Simulation summary

When the β-AlGaO₃/β-Ga₂O₃ heterojunction grown on β-AlGaO₃(010) is calculated with a dielectric-dependent hybrid+SOC (remark: this method failed a lab check: barrier for holes), the VBO (first layer − the second layer) is -0.018 eV.